Simulation summary

At the r2SCAN level, monoclinic MgAg2ZnGa2 (No. 11) shows a 4d-projected electron count per Ag site in the occupied bands of 9.8, a centre of gravity of the occupied Ag 4d states with respect to the Fermi energy of -5.36 eV, a 3d-projected electron count per Zn site in the occupied bands of 10, a centre of gravity of the occupied Zn 3d states with respect to the Fermi energy of -7.72 eV, a 4s-projected electron count per Ga site in the occupied bands of 1.3 and a centre of gravity of the occupied Ga 4s states with respect to the Fermi energy of -6.65 eV.

According to r2SCAN+U, rhombohedral Ag3MnF8 (No. 148) has a C15 of -0.6 GPa.

At the r2SCAN level, tetragonal Y2FeNi3P4 (No. 115) shows a logarithmic volume derivative of the magnetic moment of 2.02 and a bulk modulus B of 142 GPa.

At the r2SCAN level, tetragonal ZrNbSi (No. 129) shows a ⟨q_Bader⟩(Zr) of 1.35 e, a ⟨q_Bader⟩(Nb) of 0.42 e and a ⟨q_Bader⟩(Si) of -1.77 e.

At the r2SCAN level, tetragonal Y2Pt4SnSi3 (No. 115) shows an ωp of 5.01 eV, a vF,rms of 5.84 ×10⁵ m/s, an electrical resistivity times electron MFP of 11.9 ×10⁻¹⁶ Ω m², a plasma frequency along the direction where it is lowest of 4.75 eV, a maximum plasma frequency of 5.14 eV and a ρλ product along the best axis of 11.0 ×10⁻¹⁶ Ω m².

At the r2SCAN level, tetragonal Sc4Ir3Pd (No. 123) shows an intensity reflection coefficient at 450 nm of 32 %, an intensity reflection coefficient at 550 nm of 51 %, an intensity reflection coefficient at 633 nm of 62 % and an intensity reflection coefficient at 650 nm of 63 %.

At the r2SCAN level, K3YPu2O9 (P-3m1) shows an ab-plane effective electron mass of 19 m_0 and an electron effective mass along c of 16 m_0.

At the r2SCAN+U level, monoclinic Cu2NiO4 (No. 12) shows an atomic volume of 10.8 A^3/atom.

At the r2SCAN+rVV10 level, La6Ge3TeSe2 (C2/m) shows a small-sphere absorption in water over the 400–700 nm range of 13 μm²/μm³ and a small-sphere absorption in water over the 700–1350 nm range of 6.9 μm²/μm³.

According to GW (G0W0@r2SCAN), TlCuZrS3 (Cmcm) has a quasiparticle renormalization factor Z at the VBM of 0.72 and a Z(CBM) of 0.75.

At the HSE06 level, SrIrF6 (P-1) shows a largest sphere-integrated Ir moment magnitude of 0.54 Bohr magnetons.

At the r2SCAN level, hexagonal CaNi6Ge4 (No. 187) shows an E_form of -0.40 eV per atom.

At the r2SCAN level, Mg2Zn2In (P4/mbm) shows a computed energy band gap of 0.00 eV.

At the r2SCAN level, hexagonal Sc6FeGe2 (No. 189) shows a small-sphere absorption in water over the 400–700 nm range of 17 μm²/μm³ and a small-sphere absorption in water over the 700–1350 nm range of 5.5 μm²/μm³.

At the r2SCAN+rVV10 level, orthorhombic Fr4I3Cl (No. 65) shows an electron band mass of 0.33 m_0.

According to r2SCAN+rVV10, trigonal Rb2Y2SeS3 (No. 156) has a ΔE(VB1–VB2) of 0.00 eV.